Computed values

According to HSE06, triclinic AuK2I2Br3 (P1, #1) has a theoretical band gap of 1.28 eV.

At the vdW-DF level, a V(O)^{0} center (site 3 of 3) in triclinic RuLaBa2O6 (P-1, #2) (cell size N_atoms = 30) (remark: not the ground state) shows a net spin moment of the cell of 7 μB and a largest spin moment on one atom of 1.660 μB.

At the MS-PBEl level, Ruddlesden-Popper Fe2Sr3O6(101) surface (I4/mmm, #139) (slab thickness = 11.2 Å) (remark: not the ground state) shows a density of states within about 0.2 eV of the Fermi level of 0.132 states/eV per atom, a spin polarisation near the Fermi level of -63.34 % and a largest spin moment on one atom of 3.913 μB.

According to PBEsol, the (010) surface of InGa3AlP5 (Cm) (3.9 Å film) has a surface energy of 0.69 J/m².

According to r²SCAN, a neutral Pt vacancy (site 1 of 4) in Hf2Pt9Ga (P4/mmm) (24-atom cell) has a mean outward shift of the defect site's first shell of neighbours of -0.035 Å and a largest shift of a host atom of 0.066 Å.

According to PBEsol, L10 NiCo(110) surface (slab thickness = 8.6 Å) has a net magnetic moment of 1.24 μB per atom.

According to HSE06@PBE, monoclinic Al2GaInP2Sb2(010) surface (Cm, #8) (slab thickness = 8.3 Å) has an ionization potential of 4.98 eV.

At the r²SCAN level, the (001) surface of TiPd2 (I4/mmm) (4.3 Å film) shows a surface energy of 1.84 J/m².

According to vdW-DF2, monoclinic V2SrO6(001) surface (C2/c, #15) (slab thickness = 11.2 Å) (remark: doubtful: it includes the strain energy of another functional's geometry) has a surface energy of 0.44 J/m².

At the r²SCAN+D3(BJ)-ATM level, hexagonal BiCuCa (P-62m, #189) shows a theoretical band gap of 0.00 eV.

According to HSE12s, rhombohedral Zn2Zr3La2(11-20) surface (R3m, #160) (slab thickness = 12.7 Å) (remark: doubtful: it includes the strain energy of another functional's geometry) has a surface energy of 1.22 J/m².

According to PBEsol, a V(Ge)^{0} center in orthorhombic Sr5Ge2Sb (Fmmm, #69) (cell size N_atoms = 32) has a density of states within about 0.4 eV of the Fermi level of 0.458 states/eV per atom.